First-principles data

Calculations on Pb3SnCa2Te6 [C2, no. 5] with DFT-PBEsol (remark: doubtful: it relaxed to a cell whose proportions differ from the given one's by over 8%) yield an isotropic aggregate VP of 3.367 km s⁻¹, an isotropic aggregate VS of 1.913 km s⁻¹ and a θD^el of 198.3 K.